crystal; theory; remark; activation barrier from the adsorbed reactant [eV]
reaction cyclo[CH2CH2CH2CH2CH]* → cyclo[CH2CH2CH2CHCH]* + H* on Al-terminated RuAl(100); r²SCAN+rVV10//rev-vdW-DF2; the same calculation in rev-vdW-DF2 missed its lab check; 1.14